With SOGGA, we obtain for TaVCu₆Zn₄ intermetallic in I4/mmm (pressure: 5 GPa) a density of states within about 0.4 eV of the Fermi energy of 0.475 states/eV per atom. Calculations on SrHg₂Al₂ intermetallic in Fmmm with PBEsol yield a density of states within about 0.4 eV of the Fermi energy of 0.376 states/eV per atom and a max. Γ phonon freq. (computed cell) of 248.4 1/cm. With PBEsol, we obtain for NbV₃Pd₈ intermetallic in C2/m (at the lattice parameters of Ta₃NbPd₈) (remark: doubtful) a density of states within about 0.4 eV of the Fermi energy of 0.867 states/eV per atom, a spin polarization near E_F of 1.67 % and a maximum local spin moment of 0.565 Bohr magnetons. Calculations on C₂GeSi₅ in Pmm2 with WC yield a density of states within about 0.4 eV of the Fermi energy of 0.077 states/eV per atom. With vdW-DF3-opt1, we obtain for La₁₀PN in P2/m a density of states within about 0.4 eV of the Fermi energy of 1.311 states/eV per atom. With r²SCAN, we obtain for Mn₄Rh₄BiSb₃ (manganese rhodium bismuth antimonide) in P-43m a density of states within about 0.4 eV of the Fermi energy of 0.602 states/eV per atom, a spin polarization near E_F of 2.71 % and a maximum local spin moment of 4.097 Bohr magnetons. With r²SCAN+rVV10, we obtain for Co₂NiCu₃Sn₆ intermetallic in R-3 a density of states within about 0.4 eV of the Fermi energy of 0.520 states/eV per atom and a ΔE_mix vs. P-3m1 NiCuSn₂ and P-3m1 CoCuSn₂ of -0.630 meV atom⁻¹. Calculations on Ta₃NbCr₈ intermetallic in P-4m2 with MS-PBEl yield a density of states within about 0.4 eV of the Fermi energy of 0.980 states/eV per atom and a ΔE_mix vs. Fd-3m TaCr₂ and Fd-3m NbCr₂ of -0.342 meV atom⁻¹. Calculations on Hf6Nb2WIn3 in Cmmm with AM05 yield a density of states within about 0.4 eV of the Fermi energy of 0.808 states/eV per atom. Calculations on CeCoGe₃ (cerium cobalt germanide) in Fmm2 with LDA yield a density of states within about 0.4 eV of the Fermi energy of 2.119 states/eV per atom. With TPSS, we obtain for bismuth diselenide (BiSe₂) in Ibam a density of states within about 0.4 eV of the Fermi energy of 0.253 states/eV per atom. Calculations on Ag₂Sn intermetallic in P-1 with HSE06 yield a density of states within about 0.4 eV of the Fermi energy of 0.285 states/eV per atom.